InP, Si-on-P substitution (Si_{P}), charge -1, Td symmetry by HSE06 at r²SCAN's lattice -> average Si–In bond length (4 bonds of the defect Si, 64-site supercell, single k-point) 2.533 Å